Computed values

Compound  Symmetry  Functional  ΔE_f [eV atom⁻¹]
AlInScN3  P3m1  LDA  -1.22